First-principles data

ordered Ba1.5Sr0.5ZnS3 (Cm)
functional: PBEsol
average electron effective mass: 0.47 m_e